Calculated properties

Compound  Symmetry  System  Functional  Work function [eV]
Y3Mg  P6_3/mmc  (10-10) facet  r²SCAN  3.38
PaFeAl  C2/m  (100) facet, treated as non-magnetic  r²SCAN  3.94
Hf2CuGe4  Cmcm  (021) facet  r²SCAN  4.60
Ge2Te3  P-31m  (10-12) facet  r²SCAN+D4  4.80
SrGa2Al2  I4/mmm  (103) facet  r²SCAN  3.91
NiPdO2  R-3m  (01-12) facet  r²SCAN  5.29
Pt2Au  P-3m1  (01-12) facet  RPBE  5.19
ZrNiGe2  P4/nmm  (113) facet, treated as non-magnetic  PBEsol  4.14
Ba4Pd  P2/m  (101) facet  r²SCAN  2.36
ordered AgCd0.5Zn0.5  P4/mmm  (101) facet  r²SCAN+rVV10  4.34
ZrMoMn  Imma  (103) surface  r²SCAN  3.75
CuGeAsTe  I2_12_12_1  (103) facet  r²SCAN+rVV10  4.89
ZrTaNi6  Pmma  (001) facet, treated as non-magnetic  r²SCAN  4.68
LuNi2Si2  I4/mmm  (101) surface, no spin  r²SCAN  3.60
Ta2WSn  P4_2/mmc  (102) facet  r²SCAN  4.39
Pd6S  P-31c  (0001) facet  r²SCAN  5.32